DFT results

compound  functional  remark  SD of the minimum one-step O2 hopping barrier across sites bordering voids (charge state 0) [eV]
an interstitial O2 molecule in amorphous In-Ga-Zn oxide (In:Ga:Zn = 1:4:1)  r²SCAN  a learned potential made the glass; not checked against measurements; it may sooner change its charge at most sites; a lower hop is often missed; one hop doesn't show how mobile it is  0.73
interstitial O2 molecule in amorphous In-Ga-Zn oxide (In:Ga:Zn = 1:1:2)  DD-PBE0  a learned potential made the glass; not checked against measurements; it may sooner change its charge at most sites; a lower hop is often missed; one hop doesn't show how mobile it is; the sites that gave a value needn't be typical  0.48